First-principles data

Hf2VMo2 in R-3m; HISS; density of electronic states g(E) within roughly 0.2 eV on either side of the Fermi level 0.676 states/eV per atom